Calculated properties

| Crystal | Space group | Case | Functional | Remark | Calculated VBM–CBM gap [eV] | lab value |
|---|---|---|---|---|---|---|
| Rb2PdH6 | Fm-3m | +1% biaxial strain in the (001) plane | LDA+SOC | - | 3.1 | - |
| tetragonal YTaO₄ | P4̄m2, No. 115 | 10 GPa | WC | - | 2.3 | YTaO4 (phase not stated) at ambient pressure: optical gap = 5.0 eV (luminescence excitation spectrum) |
| Ti2N2S | Cmc21 | +2% uniaxial strain along [001], other dimensions held | evGW0@PBEsol | doubtful: the step to a band edge, which was taken from another method's bands, may not hold here | 3.0 | - |
| B1 CdTe | - | (111) in-plane biaxial strain of +1.5% | GW (G0W0 from PBEsol) | - | 0.0 | unstrained CdTe (zinc blende, F-43m): band gap = 1.47 eV (298 K) |
| cubic RbBaRhF₆ | F4̄3m, No. 216 | - | LDA | - | 2.1 | - |
| orthorhombic InGa₄Sb₅ | Imm2, No. 44 | - | GW (G0W0 from r²SCAN) | - | 0.7 | - |
| monoclinic L-histidine (C₆H₉N₃O₂) | - | - | HSE06+D3(BJ) | - | 5.6 | - |
| M-Nb2O5 | I4/mmm | - | HSE06 | - | 3.0 | Nb2O5 (phase not stated): band gap = 3.4 eV (approximate) |
| L10 TiAl | - | - | HSE03 | - | 0.0 | TiAl (phase not stated): band gap = 0 eV (metallic, no gap) |
| Pt7Cu | Fm-3m | - | N12-SX | - | 0.0 | - |
| trigonal Cd₂Mn₂SeTe₃ | P3m1, No. 156 | in the unit cell of Cd₂Zn₂SeTe₃ | PBEsol | - | 0.0 | - |
| rhombohedral Be₃CdHg₃S₇ | R3m, No. 160 | -0.5% uniaxial deformation along [0001] | PBEsol | - | 0.3 | - |